First-principles data

trigonal NaLi5P2 (P3m1), (11-20) surface, 8.6 Å thick film by HSE06 → ionization energy 3.92 eV
orthorhombic HInO2 (Pmn2_1), (100) surface, 8.2 Å thick film by PBEsol → ionization energy 6.26 eV
Ca2SbBr (P-6m2), (11-20) surface, 7.9 Å film by PBEsol → ionization energy 3.87 eV
CsGaS2-mC16 (C2/c), (001) surface, 8.3 Å film by r2SCAN → ionization energy 5.53 eV
ZnSiN2 (R3m), (11-20) surface, 9.3 Å film by PBE → ionization energy 5.40 eV
YbTe, (001)-oriented film, approximately 12 Å thick, with Pb on the outermost Yb sites by PBEsol (remark: 4f levels left out) → ionization energy 4.28 eV
wurtzite GeC, (10-10) surface, film thickness: 11.3 Å, termination: H by HSE06@PBE → ionization energy 4.89 eV
hexagonal Na3Bi (P6_3/mmc), (0001) surface, 19.3 Å thick film by PBEsol → ionization energy 2.84 eV
Ge4Se3Te, nanosheet by HSE06 (remark: doubtful: the k-mesh, or the interpolation on it, may be too coarse) → ionization energy 4.46 eV
chalcopyrite AgGaSe2, (110) surface, 6.4 Å thick film by AM05 → ionization energy 5.72 eV
monoclinic InSe (C2/m), nanosheet, 2 monolayers by PBE0@PBE → ionization energy 6.11 eV
Si2CO2 (I-4m2), sheet, 3 layers by LDA → ionization energy 7.61 eV
monoclinic InGa5P6 (Cm), (010) surface, 5.8 Å thick film by PBEsol → ionization energy 5.44 eV
rhombohedral InGa2Al2As5 (R3m), (11-20) surface, 6.2 Å thick film by PBEsol → ionization energy 5.17 eV
fluorite CdF2 (Fm-3m), (110) surface, 11.2 Å film by HSE06@PBE → ionization energy 8.98 eV; vs experiment: CdF2 (Fm-3m): ionisation energy 11.7 eV (photoemission threshold, Ar-sputtered and annealed surface, UPS)
orthorhombic TaVO5 (Pmn2_1), (100) surface, 5.6 Å thick film by PBE → ionization energy 6.37 eV